DFT results

* CaLa2SiO6 (R-3): hybrid DFT (HSE06) c33 270.3 GPa, c44 52.70 GPa, ν (Hill average) 0.329, longitudinal sound velocity v_l (polycrystalline) 6.269 km s⁻¹, speed of sound (shear waves, polycrystal) 3.163 km s⁻¹, Debye temperature from elastic wave velocities 456.9 K
* tetragonal ZnZr5 (P4/mmm, No. 123): DFT (r2SCAN) c33 113.0 GPa, c44 64.65 GPa, ν (Hill average) 0.331, longitudinal sound velocity v_l (polycrystalline) 4.644 km s⁻¹, speed of sound (shear waves, polycrystal) 2.335 km s⁻¹, Debye temperature from elastic wave velocities 279.2 K
* trigonal ordered Si1.5Sn0.5C (P3m1, No. 156): hybrid DFT (HSE06) c33 345.5 GPa, c44 77.91 GPa, ν (Hill average) 0.228, hardness (Vickers, empirical estimate) 13.49 GPa, longitudinal sound velocity v_l (polycrystalline) 7.815 km s⁻¹, speed of sound (shear waves, polycrystal) 4.640 km s⁻¹
* ZrNiZnSi2 (I-4m2): hybrid DFT (HSE06) c33 256.0 GPa, c44 78.93 GPa, ν (Hill average) 0.293, longitudinal sound velocity v_l (polycrystalline) 6.336 km s⁻¹, speed of sound (shear waves, polycrystal) 3.429 km s⁻¹, Debye temperature from elastic wave velocities 468.9 K
* tetragonal Cd5ZrSc4 (P4/mmm, No. 123): DFT (PBEsol) c33 97.14 GPa, c44 65.93 GPa, ν (Hill average) 0.310, longitudinal sound velocity v_l (polycrystalline) 4.407 km s⁻¹, speed of sound (shear waves, polycrystal) 2.310 km s⁻¹, Debye temperature from elastic wave velocities 278.5 K
* tetragonal AlNi12Sb3 (P4/mmm, No. 123), on the lattice of Ni12AlAs3: DFT (r2SCAN) c33 394.3 GPa, c44 142.4 GPa, ν (Hill average) 0.321, longitudinal sound velocity v_l (polycrystalline) 6.612 km s⁻¹, speed of sound (shear waves, polycrystal) 3.397 km s⁻¹, Debye temperature from elastic wave velocities 507.6 K
* hexagonal ZrSi2 (P6_222, No. 180): hybrid DFT (HSE06) c33 386.1 GPa, c44 89.73 GPa, ν (Hill average) 0.191, longitudinal sound velocity v_l (polycrystalline) 7.665 km s⁻¹, speed of sound (shear waves, polycrystal) 4.739 km s⁻¹, Debye temperature from elastic wave velocities 611.8 K; vs experiment: ZrSi2 (Cmcm): Poisson's ratio 0.22, Debye temperature 678 K
* rhombohedral PtRh4Si2 (R-3m, No. 166): DFT (r2SCAN) c33 206.2 GPa, c44 96.09 GPa, ν (Hill average) 0.400, longitudinal sound velocity v_l (polycrystalline) 4.966 km s⁻¹, speed of sound (shear waves, polycrystal) 2.025 km s⁻¹, Debye temperature from elastic wave velocities 280.9 K
* ZrSiO4 (I41/amd): DFT (r2SCAN) c33 480.3 GPa, c44 110.3 GPa, ν (Hill average) 0.296, longitudinal sound velocity v_l (polycrystalline) 8.947 km s⁻¹, speed of sound (shear waves, polycrystal) 4.815 km s⁻¹, Debye temperature from elastic wave velocities 720.5 K; vs experiment: C33 490 GPa (zircon), C44 113.3 GPa (zircon), Poisson's ratio 0.25 (zircon, 298 K), longitudinal speed of sound 8.935 km/s (zircon, single crystal, 298 K, Hill average from single-crystal elastic constants, ultrasonic pulse), transverse speed of sound 4.828 km/s (zircon, single crystal, 298 K, Hill average from single-crystal elastic constants, ultrasonic pulse), Debye temperature 725 K (zircon, derived from elastic constants)
* tetragonal In2Sr3O5Te (P4/mmm, No. 123): hybrid DFT (HSE06) c33 101.1 GPa, c44 31.34 GPa, ν (Hill average) 0.313, longitudinal sound velocity v_l (polycrystalline) 4.793 km s⁻¹, speed of sound (shear waves, polycrystal) 2.501 km s⁻¹, Debye temperature from elastic wave velocities 316.9 K
* tetragonal Pt4TaSr2Si3 (P-4m2, No. 115): DFT (r2SCAN) c33 184.2 GPa, c44 61.29 GPa, ν (Hill average) 0.349, longitudinal sound velocity v_l (polycrystalline) 4.292 km s⁻¹, speed of sound (shear waves, polycrystal) 2.064 km s⁻¹, Debye temperature from elastic wave velocities 258.9 K
* rhombohedral Mn6NO (R-3, No. 148): DFT (PBEsol) (remark: not the ground state; doubtful) c33 396.6 GPa, c44 93.49 GPa, ν (Hill average) 0.342, longitudinal sound velocity v_l (polycrystalline) 7.405 km s⁻¹, speed of sound (shear waves, polycrystal) 3.629 km s⁻¹, Debye temperature from elastic wave velocities 575.4 K
* hexagonal TlMg7 (P-6m2, No. 187): DFT (PBEsol) c33 58.56 GPa, c44 17.95 GPa, ν (Hill average) 0.312, longitudinal sound velocity v_l (polycrystalline) 4.183 km s⁻¹, speed of sound (shear waves, polycrystal) 2.186 km s⁻¹, Debye temperature from elastic wave velocities 257.6 K
* tetragonal GaCu4Mg3 (I4/mmm, No. 139): hybrid DFT (HSE06) c33 99.67 GPa, c44 62.75 GPa, ν (Hill average) 0.248, longitudinal sound velocity v_l (polycrystalline) 5.028 km s⁻¹, speed of sound (shear waves, polycrystal) 2.909 km s⁻¹, Debye temperature from elastic wave velocities 390.3 K
* W2RuPt9 (P4/mmm): DFT (r2SCAN) c33 379.1 GPa, c44 129.8 GPa, ν (Hill average) 0.342, longitudinal sound velocity v_l (polycrystalline) 4.559 km s⁻¹, speed of sound (shear waves, polycrystal) 2.235 km s⁻¹, Debye temperature from elastic wave velocities 301.9 K
* Lu3C2 (P-3m1), on the lattice of Sc3C2: DFT (PBEsol) c33 144.7 GPa, c44 22.09 GPa, ν (Hill average) 0.332, longitudinal sound velocity v_l (polycrystalline) 3.780 km s⁻¹, speed of sound (shear waves, polycrystal) 1.896 km s⁻¹, Debye temperature from elastic wave velocities 250.9 K
* tetragonal Ag3ZnCu2Lu6 (I4mm, No. 107): DFT (PBEsol) c33 114.8 GPa, c44 46.03 GPa, ν (Hill average) 0.320, longitudinal sound velocity v_l (polycrystalline) 3.485 km s⁻¹, speed of sound (shear waves, polycrystal) 1.794 km s⁻¹, Debye temperature from elastic wave velocities 219.2 K
* La2Ni2SnSiP2 (P4mm): DFT (PBEsol) c33 126.5 GPa, c44 25.84 GPa, ν (Hill average) 0.314, longitudinal sound velocity v_l (polycrystalline) 4.612 km s⁻¹, speed of sound (shear waves, polycrystal) 2.401 km s⁻¹, Debye temperature from elastic wave velocities 294.2 K
* tetragonal PdB (I4_1/amd, No. 141), on the lattice of CoB: DFT (PBEsol) c33 1200 GPa, c44 220.0 GPa, ν (Hill average) 0.390, longitudinal sound velocity v_l (polycrystalline) 9.162 km s⁻¹, speed of sound (shear waves, polycrystal) 3.895 km s⁻¹, Debye temperature from elastic wave velocities 666.8 K
* tetragonal OsLiCsO4 (I-4, No. 82): BLYP c33 30.20 GPa, c44 4.77 GPa, ν (Hill average) 0.299, longitudinal sound velocity v_l (polycrystalline) 2.450 km s⁻¹, speed of sound (shear waves, polycrystal) 1.311 km s⁻¹, Debye temperature from elastic wave velocities 152.6 K
* tetragonal AlCd2Cu5 (I4/mmm, No. 139): DFT (r2SCAN) c33 144.2 GPa, c44 81.62 GPa, ν (Hill average) 0.335, longitudinal sound velocity v_l (polycrystalline) 4.598 km s⁻¹, speed of sound (shear waves, polycrystal) 2.292 km s⁻¹, Debye temperature from elastic wave velocities 318.5 K
* rhombohedral Sn2ZrS6 (R-3, No. 148): rVV10 c33 32.96 GPa, c44 8.60 GPa, ν (Hill average) 0.280
* tetragonal Ga2Co2Ca (I4/mmm, No. 139): DFT (r2SCAN) c33 119.1 GPa, c44 39.92 GPa, ν (Hill average) 0.300, longitudinal sound velocity v_l (polycrystalline) 4.892 km s⁻¹, speed of sound (shear waves, polycrystal) 2.614 km s⁻¹, Debye temperature from elastic wave velocities 342.2 K
* rhombohedral CdRh3La2 (R-3m, No. 166), on the lattice of La2Rh3Zn: DFT (r2SCAN) c33 286.7 GPa, c44 41.99 GPa, ν (Hill average) 0.359, longitudinal sound velocity v_l (polycrystalline) 4.528 km s⁻¹, speed of sound (shear waves, polycrystal) 2.126 km s⁻¹, Debye temperature from elastic wave velocities 267.4 K
* In2GaPBi2 (I-4m2): DFT (r2SCAN) c33 68.64 GPa, c44 29.75 GPa, ν (Hill average) 0.286, longitudinal sound velocity v_l (polycrystalline) 3.453 km s⁻¹, speed of sound (shear waves, polycrystal) 1.892 km s⁻¹, Debye temperature from elastic wave velocities 198.3 K
* NbPtSSe3 (P3m1): r2SCAN+D3(BJ) c33 35.84 GPa, c44 14.65 GPa, ν (Hill average) 0.247
* tetragonal HgAuY4 (P4/mmm, No. 123): DFT (PBEsol) c33 62.46 GPa, c44 31.93 GPa, ν (Hill average) 0.322, longitudinal sound velocity v_l (polycrystalline) 3.348 km s⁻¹, speed of sound (shear waves, polycrystal) 1.714 km s⁻¹, Debye temperature from elastic wave velocities 192.4 K
* tetragonal NiTa7 (I4/mmm, No. 139): DFT (PBEsol) c33 273.6 GPa, c44 84.98 GPa, ν (Hill average) 0.344, longitudinal sound velocity v_l (polycrystalline) 4.337 km s⁻¹, speed of sound (shear waves, polycrystal) 2.115 km s⁻¹, Debye temperature from elastic wave velocities 276.2 K
* trigonal ordered MgS0.25Te0.75 (P3m1, No. 156): DFT (PBEsol) c33 60.33 GPa, c44 10.20 GPa, ν (Hill average) 0.363, longitudinal sound velocity v_l (polycrystalline) 3.966 km s⁻¹, speed of sound (shear waves, polycrystal) 1.840 km s⁻¹, Debye temperature from elastic wave velocities 197.7 K
* tetragonal PbNi5Ge (P4/mmm, No. 123): hybrid DFT (HSE06) c33 237.2 GPa, c44 77.77 GPa, ν (Hill average) 0.320, longitudinal sound velocity v_l (polycrystalline) 4.954 km s⁻¹, speed of sound (shear waves, polycrystal) 2.549 km s⁻¹, Debye temperature from elastic wave velocities 360.1 K
* rhombohedral GaCu2AuHf4 (R-3m, No. 166): DFT (PBEsol) c33 215.6 GPa, c44 24.49 GPa, ν (Hill average) 0.408, longitudinal sound velocity v_l (polycrystalline) 3.709 km s⁻¹, speed of sound (shear waves, polycrystal) 1.464 km s⁻¹, Debye temperature from elastic wave velocities 190.5 K
* γ-GeSe (P63mc): BEEF-vdW (remark: doubtful: it relaxed to a cell whose proportions differ from the given one's by over 8%) c33 14.14 GPa, c44 3.62 GPa, ν (Hill average) 0.258